Calculated properties

According to DFT-HSE06, Pb₂Sn₂CdTe₅ (P3m1) has an E_f of -0.4 eV per atom.
At the MS2 level, Sc₃Ir₂Sn₃ (P6̄2m) (remark: doubtful: it includes the strain energy of another functional's geometry) shows an E_f of -0.8 eV per atom.